RuSiU (Pnma) | r2SCAN meta-GGA | U 6d partial density of states at the Fermi level per eV per U atom: 0.29 | U 5f partial density of states at the Fermi level per eV per U atom: 1.31 | Ru 4d partial density of states at the Fermi level per eV per Ru atom: 0.37 | Si 3p partial density of states at the Fermi level per eV per Si atom: 0.21
MnSbTe4 (C2/m) | r2SCAN + spin-orbit coupling | magnetocrystalline anisotropy coefficient: 1.25 MJ/m³